Simulation summary

am-InGaZnO4, metal atom (of those within 4 Å) whose 1s level changes most at an O vacancy (charge +2) by HSE06 ΔSCF on r2SCAN geometries (remark: not checked against measurements; a learned potential made the glass; without the cell's charged background, about 0.2 eV higher per unit of positive charge; some sites include a lasting rearrangement of the glass) => ΔE_B(Zn 2p) relative to the Zn average in the defect-free film (mean of the 20 sites coordinated to 4 O) 0.39 eV
Ti in P63/mmc, No. 194, copper at an interstitial site (Cu_i) by RPBE on r2SCAN geometries (remark: not checked against measurements; it pushes an atom of Ti off its site) => dissolution energy of Cu, referenced to bulk Cu 2.05 eV
an isolated pair of neutral Xe and Au atoms, lowest electronic state found, classical scattering by the repulsive part of the potential, by centre-of-mass energy by scalar-relativistic CCSD(T) (remark: not checked against measurements) => momentum-transport cross section for collisions at 100 eV 5.93 Å², momentum-transport cross section for collisions at 300 eV 3.94 Å²
rock-salt MgO, sulfur replacing oxygen (S_O), net spin 0 μB at charge +4 and 1 μB at charge +3 by DFT-r2SCAN (remark: one charge is never the lowest (negative U); the spin is unsure; an unsure charge correction; one charge would lose its carrier to a band; such energies were too low in their lab check) => vertical photoluminescence energy for electron capture at charge +4 2.45 eV, vertical photoionisation energy for hole release from charge state +4 3.24 eV
SiH4(ads) → SiH3(ads) + H(ads) on Ir(111) at a Si precoverage of 7.8 nm⁻², 1.03 nm² cell by r2SCAN+rVV10//rev-vdW-DF2 (remark: the same calculation in rev-vdW-DF2 missed its lab check on clean surfaces' barriers) => E_TS − E_IS, with the adsorbed reactant as initial state 0.29 eV, transition-state energy relative to the separately adsorbed products 1.60 eV, transition-state energy relative to the gas-phase reactant 0.05 eV
[WF6(H2O)] species in an aqueous medium, capped trigonal prismatic, singlet by ωB97M-V/SMD//B3LYP-D4 with no outer waters => highest occupied MO energy -13.377 eV, E_LUMO (possibly a diffuse state) -1.703 eV, gas-to-solution transfer energy (continuum solvent model) -58.1 kJ/mol, dipole magnitude 7.03 D
4H-SiC in P63mc, interstitial O next to interstitial O, 4H polytype, charge +1, spin 1/2, about Cs symmetry, nucleus: Si with 4 C at 1.81 to 1.89 Å, 1.81 Å from the atom with the most spin, mean of 2 alike by DFT-HSE06 (remark: this charge is never the stable one) => spin density integrated over the atom's Voronoi cell 0.006 electrons, integrated s spin density inside the atomic PAW sphere -0.003 electrons, net p-electron spin within the atom's projector augmented-wave sphere -0.011 electrons, d-orbital spin population in the atom's PAW sphere 0.011 electrons
4-methylamino-3-penten-2-one adsorbed on hydroxylated α-Al2O3(0001), with 15.3 bridging OH per nm², coverage 0.73 per nm², intact by HSE06-D3//r2SCAN+rVV10 (remark: not checked against measurements) => E_ads (negative for stable adsorption) -1.06 eV
oxygen vacancy (V_O) in amorphous indium gallium oxide with In:Ga = 1:2, 180-atom sample no. 8 by r2SCAN + transition-state theory (remark: a learned potential made the glass; not checked against measurements; corrected for the glass's own relaxation; a lower path may be missing) => base-10 logarithm of the defect diffusivity in cm²/s at 100 °C in the +2 charge state -26.8, base-10 logarithm of the defect diffusivity in cm²/s at 200 °C in the +2 charge state -21.1, base-10 logarithm of the defect diffusivity in cm²/s at 300 °C in the +2 charge state -17.3, base-10 logarithm of the defect diffusivity in cm²/s at 400 °C in the +2 charge state -14.8
Ni(CH2CHCH) adsorbed on the mixed aluminum/nickel-terminated (110) face of NiAl already covered with 6.4 Al(CH3) species per square nanometer, 0.94 nm² cell by rev-vdW-DF2 (remark: the layer rearranges into a higher form than its reference, and a lower one may exist; an adsorbed state may be short-lived) => d_min(Ni_ads-Ni_surf) 2.41 Å, shortest Ni-Al distance (adsorbate Ni, surface Al) 2.52 Å, shortest C-Ni distance (adsorbate C, surface Ni) 2.07 Å, shortest C-Al distance (adsorbate C, surface Al) 2.09 Å, maximum Ni-C bond length within the adsorbate 2.26 Å, maximum C-H bond length within the adsorbate 1.10 Å
V + Co system (two neutral atoms in free space), lowest electronic state found by scalar-relativistic r2SCAN => E_HOMO at R = 1.1 Å -3.20 eV, E_HOMO at R = 1.2 Å -3.12 eV, E_HOMO at R = 1.3 Å -3.04 eV, E_HOMO at R = 1.4 Å -2.95 eV, E_HOMO at R = 1.5 Å -2.89 eV, E_HOMO at R = 1.6 Å -2.85 eV
amorphous phase of In-Ga-Zn-O with 5:1:6 cation stoichiometry, O atom (bonded to 1 In and 3 Zn; 3.38 Å from the defect) at an O vacancy (charge 0; the missing O was bonded to 1 In, 1 Ga and 2 Zn; nearest metals Ga at 1.7 Å, In at 1.8 Å, Zn at 1.9 Å, Zn at 2.8 Å and Zn at 2.9 Å) by HSE06 on r2SCAN geometries (remark: such values missed their lab check; a learned potential made the glass) => ¹⁷O NMR quadrupolar coupling parameter C_Q 2.74 MHz
aqueous Si–O scission in a Si(OH)3-OSi(OH)3 cluster used to model SiO2 (H2O as the attacking species, H2PO4⁻ as the assisting anion), 3 further explicit waters, etchant at 1 mol/L, associative path by LC-ωPBE-D3(BJ)/SMD//B3LYP-D4 (remark: this method missed its lab check) => Δ‡G at 25 °C (greatest increase from the reactants or any preceding local minimum) 64.6 kJ/mol, log10 k (Eyring, per bond, k in s⁻¹, 25 °C, 1 M etchant) 1.5
H-transfer step from adsorbed CH2C(O)CHCHCHCH to the Rh(111) surface, CH2C(O)CHCHCHCH* → CH2C(O)CHCCHCH* + H* by harmonic transition-state theory on rev-vdW-DF2 (remark: this method missed its lab check on barriers) => log10 k_fwd (s⁻¹) at 200 °C 9.4, log10 k_fwd (s⁻¹) at 300 °C 10.1, log10 k_fwd (s⁻¹) at 400 °C 10.5, log10(k_rev/s⁻¹) at 300 °C, per site at unit coverages 8.3
polar orthorhombic (Pca21) ZrO2 with Al on 6.25% of the cation sites and compensating vacancies on 1.56% of the O sites, (111) film at +1% biaxial strain, one quasi-random Zr30Al2O63 cell, lowest unconstrained path found for polarization reversal in 32 formula units by DFT-r2SCAN (remark: not checked against measurements) => transition-state energy for polarization switching, relative to the initial polar state 22.9 meV per formula unit
La-doped wurtzite AlN with La on 16.7% of cation sites, confined to alternate (0001) planes, stress-free, Al40La8N48 cell by r2SCAN+rVV10 => mean q_B(Al) 2.48 e, mean q_B(La) 1.77 e, mean q_B(N) -2.36 e
strontium and tin co-doped zinc blende GaN, 8.33 at.% Sr and 8.33 at.% Sn on the cation sublattice, stress-free, one quasi-random Ga40Sr4Sn4N48 cell by DFT-PBEsol (remark: the same calculation in HSE06 missed its lab check) => calculated band gap E_g (counting any defect levels) 0.68 eV
amorphous phase of In-Ga-Zn-O with 1:1:4 cation stoichiometry, In atom (bonded to 5 O; 3.45 Å from the defect) at interstitial H (charge +1; as a hydroxyl; nearest metals Zn at 2.5 Å, Zn at 2.5 Å, Zn at 2.6 Å, Zn at 2.7 Å and Ga at 3.2 Å) by DFT-r2SCAN (remark: not checked against measurements; a learned potential made the glass; without the cell's charged background, about 0.2 eV higher per unit of positive charge; with the core hole its sign may differ) => In 1s binding energy shift in the initial-state approximation, relative to the In mean in the pristine film 0.15 eV, In 1s BE shift (initial state only, same atom, defective minus pristine) 0.16 eV
gas-phase dissociative electron attachment e⁻ + InCl2(dmae) → InCl2⁻ + dmae, dmae: 2-dimethylaminoethoxo by B2GP-PLYP-D3(BJ)//ωB97X-D3(BJ) (remark: not checked against measurements) => minimum energy thermochemically required for the reaction at 0 K 0.83 eV
SiH* dissociation to H* and Si* on Si-terminated IrSi(011) (indexed with b < a < c) by harmonic transition-state theory on optB88-vdW//rev-vdW-DF2 (remark: the same calculation in rev-vdW-DF2 missed its lab check on barriers; no saddle, as the path falls straight to the products) => log10 k_fwd (s⁻¹) at 200 °C 9.9, log10 k_fwd (s⁻¹) at 300 °C 10.4, log10 k_fwd (s⁻¹) at 400 °C 10.8, log10(k_rev/s⁻¹) at 300 °C, per site at unit coverages 9.5
GaN in F-43m, twin lamella three spacings thick on (111), both faces together by DFT-r2SCAN => excess volume per unit fault area, ΔV/A -0.01 Å, change in electron potential energy across the fault in the direction of the cation face 0.177 eV
rutile-based superlattice of TiO2 and HfO2 layered parallel to the (100) plane, 2 and 2 cation planes in turn, stress-free, space group Pc by r2SCAN+rVV10 (remark: not checked against measurements) => average bond length d_av of Ti 1.939 Å, minimum first-shell bond length R_min of Ti 1.853 Å, Ti effective coordination number 5.2, largest Ti displacement magnitude u_max from ideal positions 0.21 Å, average bond length d_av of Hf 2.070 Å, minimum first-shell bond length R_min of Hf 2.059 Å
gas-phase dissociative electron attachment e⁻ + HfCpBr3 → HfCpBr2⁻ + Br by B2GP-PLYP-D3(BJ)//ωB97X-D3(BJ) (remark: not checked against measurements; a ground state's spin is unsure) => minimum energy thermochemically required for the reaction at 0 K 3.61 eV
ordered Hf0.5Zr0.5O2 in Pc, No. 7, fluorine–vacancy defect pair (F_O–V_O), polar orthorhombic phase, Hf and Zr in alternate (001) planes, charge 0, spin 1/2, on the O site with 2 Hf and 1 Zr at a mean 2.11 Å and the O site with 2 Hf and 2 Zr at a mean 2.19 Å, about C1 symmetry, nucleus: O with 2 Hf at 2.03 to 2.17 Å and 1 Zr at 2.09 Å, 3.58 Å from the atom with the most spin by DFT-HSE06 => a_iso(¹⁷O) -16.9 MHz, uniaxial hyperfine constant b of the oxygen-17 nucleus (A∥ = a + 2b) -3.60 MHz, e²qQ/h for ¹⁷O 1.88 MHz, quadrupole asymmetry parameter 0.36, spin density integrated over the atom's Voronoi cell 0.053 electrons, integrated s spin density inside the atomic PAW sphere 0.002 electrons
gas-phase dissociative electron attachment e⁻ + TiCpF2 → TiCpF + F⁻ by B2GP-PLYP-D3(BJ)//ωB97X-D3(BJ) (remark: not checked against measurements) => minimum energy thermochemically required for the reaction at 0 K 2.78 eV
P(NH2)⁺ + NH2⁻ channel in the electron-impact ion-pair dissociation of gas-phase P(NH2)2 by B2GP-PLYP-D3(BJ)//ωB97X-D3(BJ) (remark: not checked against measurements) => minimum energy thermochemically required for the reaction at 0 K 10.05 eV
B20 PtAl(110)-Al surface, clean and flat, cut with its top layer 0.65 Å above the next (Al/Pt) layer, primitive surface cell by DFT-r2SCAN => top-layer relaxation (negative inward) -13.8 %
reaction Al(C2H5)(acac)* → Al(acac)* + C2H5* on Al/Co-terminated CoAl(110), acac: acetylacetonate by RPBE//rev-vdW-DF2 (remark: the program warned about an electronic state) => E_TS − E_IS, with the adsorbed reactant as initial state 0.04 eV
wurtzite BeO, hydrogen at an interstitial site (H_i), charge -1, C3v symmetry, atom: the defect's H, with 3 Be as neighbours by DFT-r2SCAN => on-site IFC along the stiffest principal axis (rest of the lattice fixed) 15.4 eV/Å², middle eigenvalue of the on-site force-constant matrix with all other atoms held fixed 15.4 eV/Å², on-site force constant along the softest direction (all other atoms fixed) 10.1 eV/Å², H − D isotopic difference in harmonic zero-point vibrational energy (ZPVE) 103 meV
Mo(110)/wz-AlN(0001)/Mo(110) heterostructure under short-circuit conditions, 8 cation planes thick, bcc Mo strained to fit the film, abrupt single-domain model, polarized from bottom to top, with one N moved from the film's outermost layer into the electrode at the top interface, one per 42 Å², neutral cell, planes counted from the interface that the polarization points away from by r2SCAN+rVV10 (remark: not checked against measurements) => defect-induced Δ(E_band − E_F) in cation plane 7 -0.72 eV, defect-induced Δ(E_band − E_F) in cation plane 8 -0.31 eV
Al2O3 on arsenic-terminated (001) GaAs, mean line of the regular Al atoms inside the amorphous Al2O3 in a stack by HSE06 ΔSCF (remark: one small model of the interface) => Al 2p core-level energy below the GaAs valence band maximum, with one-point calibration to experiment 75.70 eV
amorphous phase of In-Ga-Zn-O with 2:1:1 cation stoichiometry, In atom (with a share of the trapped electrons; neighbours O at 2.11, 2.22, 2.23 and 2.42 Å; nearest metal Zn at 2.56 Å; 2.94 Å from the defect) at an O vacancy holding one H (charge -1; as H on metal; the missing O was bonded to 2 In and 2 Zn; nearest metals Zn at 1.5 Å, Zn at 2.1 Å, In at 2.5 Å, In at 2.5 Å and In at 2.9 Å) by DFT-r2SCAN (remark: a learned potential made the glass; it may ionize in a larger cell; metals trap two of the electrons, and in HSE06 such forms are almost never as stable as charge +1; includes a lasting rearrangement of the glass) => excess s-electron population in the atomic sphere over that of the same atom in the absence of the defect 0.18